junction of two bcc Mo(110) electrodes separated by O at 10.7 atoms per nm², listed in order from bottom to top, close-packed rows aligned in plane
functional: PBEsol + Landauer transport
remark: the same calculation in r2SCAN missed its lab check on sharp joins of pure metals; an idealized interface
resistance–area product (RA): 2.36 fΩ m²
electron reflection coefficient R (mean): 73.8 %
Landauer conductance per unit area: 0.3125 ×10¹⁵ S/m²

reaction of HF with GeH(GeH3)2(SiH3) in water to give GeF(GeH3)2(SiH3) and H2, non-ionized species at 1 mol·L⁻¹ in pure water, solvent not modeled explicitly
functional: LC-ωPBE-D3(BJ)/SMD//B3LYP-D4
remark: checked against only a few measurements; the continuum hydrates HF too weakly
free energy of reaction ΔG_r (T = 25 °C): -14.7 kJ/mol

Si, W at an interstitial site
functional: hybrid DFT (HSE06)
remark: a lower state may be missing; spin-orbit coupling matters here, and is left out; less sure for a partly filled d or f shell; this method missed its lab check
trap level E_t − E_v (+/0): 0.38 eV
trap depth E_c − E_t (+/0): 0.76 eV
experiment: Si (Fd-3m): defect level above the valence band = 0.4 eV (for W, donor, probably interstitial), defect level above the valence band = 0.4 eV (for W, donor, interstitial W, DLTS)

amorphous In-Ga-O with In:Ga = 1:5, In atom (bonded to 6 O; 3.91 Å from the defect) at an O vacancy (charge 0; the missing O was bonded to 3 Ga; nearest metals Ga at 1.5 Å, Ga at 1.6 Å, Ga at 2.2 Å, Ga at 3.5 Å and Ga at 3.9 Å)
functional: DFT (r2SCAN)
remark: not checked against measurements; a learned potential made the glass; with the core hole its sign may differ
In 1s XPS binding energy shift (initial-state approximation) referenced to the mean of all In sites in the defect-free film: -0.32 eV
initial-state chemical shift of the In 1s XPS binding energy from the same atom's defect-free value: -0.01 eV

a-In-Zn-O (In:Zn = 1:5) containing an H_i defect, sample #1, 150 atoms
functional: HSE06 (relaxed in HSE06) + transition-state theory with r2SCAN prefactors
remark: a learned potential made the glass; the activation energy is too high, to judge by measurements
activation energy for defect diffusion (charge +1, 100–400 °C): 1.26 eV
lg(D_0 / cm² s⁻¹), charge state +1, Arrhenius fit over 100–400 °C: -0.9

β-Si3N4(0001) with 6.0 OH and 6.0 NH per nm², carrying the product of O-H* + MoF6 → O-MoF5* + HF, reaction MoF5* + H2 → MoHF4* + HF, 10 Pa gas pressure, 1.50 nm² cell
functional: transition-state theory on r2SCAN+rVV10
remark: not checked against measurements; the slab has a lower form
log10 k in s⁻¹ for the product desorption step at 250 °C: 10.4
log10 of the probability of reaction per gas-surface collision at 250 °C: -16.2

gaseous WI3, name: tungsten triiodide
functional: ωB97M-V without VV10//ωB97X-D3(BJ)
remark: not checked against measurements
isotropic static electronic polarizability: 22.4 Å3

hydroxylated α-quartz SiO2(0001) (9.7 geminal silanols/nm²), ordered monolayer of the aminosilane C15H35NSi (O-H* + R-SiMe2(NMe2) → O-SiMe2R* + HNMe2, R = undecyl), surface density 2.44 molecules per nm², 2 in each cell
functional: rev-vdW-DF2
remark: this kind of calculation missed its lab check; such changes were mostly too negative
vacuum level shift ΔE_vac on coating, excluding band bending: -0.66 eV

gaseous CH3CH(CH3)NCHCHO
functional: PBE0-D3(BJ)
R(C-O): 1.20 Å

rutile TiO2 with 1 Ti replaced by Ge in a supercell of 8 formula units, (001) film biaxially strained by -2%, C2/m structure, indexed on the parent rutile cell with a ≤ b, single domain, clamped at constant strain, 0 K
functional: r2SCAN+rVV10 with PBEsol's Born charges and ε∞
remark: this method missed its lab check; undoped rutile TiO2 comes out much too soft
lowest principal static k-value: 100
intermediate principal static relative permittivity: 132
static dielectric constant ε_s (largest principal component): 178

amorphous In-Ga-O with In:Ga = 1:1, O atom (bonded to 2 In and 2 Ga; 3.35 Å from the defect) at interstitial H (charge +1; as a hydroxyl; nearest metals In at 2.7 Å, In at 2.7 Å, In at 2.7 Å, Ga at 3.0 Å and In at 3.3 Å)
functional: LAK on r2SCAN geometries
remark: such values missed their lab check; a learned potential made the glass
¹⁷O quadrupolar coupling constant C_Q: -1.15 MHz

polar orthorhombic (Pca21) HfO2 with Ti on 6.25% of the cation sites, (111) film at +2% biaxial strain, one quasi-random Hf30Ti2O64 cell
functional: DFT (r2SCAN)
remark: not checked against measurements
mean strain-clamped static permittivity, electronic plus ionic: 26.9
static relative permittivity ε_r along the film normal at constant strain: 25.0
one third of the trace of the optical dielectric tensor: 4.79
κ along the long axis a (static, fixed strain): 21.6
clamped static relative permittivity along b: 29.4
ε_cc(0) at fixed strain, c being the polar axis: 29.7

amorphous oxide with a metal composition of In:Ga:Zn = 2:2:1, In atom (with a share of the trapped electrons; neighbours O at 2.15, 2.17, 2.19 and 2.30 Å; nearest metal In at 2.91 Å; 2.95 Å from the defect) at interstitial H (charge -1; as a hydroxyl; nearest metals Zn at 2.5 Å, Ga at 2.5 Å, In at 2.8 Å, Zn at 2.8 Å and In at 3.0 Å)
functional: HSE06 on r2SCAN geometries
remark: such values missed their lab check, which had only other elements; a learned potential made the glass; metals trap two of the electrons, and in HSE06 such forms are almost never as stable as charge +1
¹¹⁵In quadrupole coupling C_Q (eQV_zz/h): 130 MHz
electric field gradient asymmetry parameter: 0.37

clean (0001) surface of ruthenium, reaction HfCp2Cl2 → C10H9Cl2Hf* + H* (by C-H scission; HfCp2Cl2 = dichlorobis(cyclopentadienyl)hafnium) at a full inhibitor layer of butanethiol (bound by BuSH → C4H9S* + ½ H2; 5.7 per nm²), 10 Pa gas pressure, 1.57 nm² cell
functional: transition-state theory on r2SCAN+rVV10
remark: not checked against measurements; a surface atom is drawn up, over an unknown barrier; from a constrained structure, not a true saddle; the final products' energy is unknown; the inhibitors move aside, over an unknown barrier; with estimated vibrations
log10(net TOF / s⁻¹) at 150 °C, without competing reactions: -76.2
log10(net TOF / s⁻¹) at 250 °C, without competing reactions: -62.0
log10(net TOF / s⁻¹) at 350 °C, without competing reactions: -52.3

bare a-HfO2 slab, etch step *Hf + *OH + HBr(g) → *Hf-Br + H2O(g) (HBr turning OH into H2O; once the site has reacted with 1 HBr), A = 1.19 nm² per surface cell
functional: r2SCAN+rVV10
remark: not checked against measurements; one patch of a glass that a learned potential made; the barrier may be largely the molecule's release from another site
ΔE‡ relative to the adsorbed state: 1.45 eV
transition-state energy vs. reactants at infinite separation: 0.74 eV
E_TS − E_products(ads): 0.73 eV

antipolar orthorhombic (Pbca) ZrO2 with Gd on 6.25% of the cation sites and compensating vacancies on 1.56% of the O sites, clamped to the polar phase's (001) plane at +1% biaxial strain, in its own lowest orientation, one quasi-random Zr30Gd2O63 cell
functional: DFT-PBEsol
remark: not checked against measurements
shortest pseudocubic lattice parameter: 5.010 Å
intermediate edge length of the pseudocubic cell: 5.128 Å
largest pseudocubic lattice parameter: 5.315 Å